DFT results

| Compound | System | Functional | Remark | lg(k_rev/s⁻¹), T = 250 °C |
|---|---|---|---|---|
| bare W(110) surface | reaction Mo(NtBu)2(NMe2)2 → Mo(NtBu)2(NMe2)* + NMe2* (Mo(NtBu)2(NMe2)2 = bis(tert-butylimido)bis(dimethylamido)molybdenum) at a full inhibitor layer of 3-hexyne (bound by hexyne → C6H9* + ½ H2; 3.4 per nm²), 1.48 nm² cell, gas at 10 Pa | transition-state theory on optB88-vdW//r²SCAN+rVV10 | not checked against measurements; a higher saddle may lie on the way; a product has no bond to the surface, and might desorb; with estimated vibrations | 5.4 |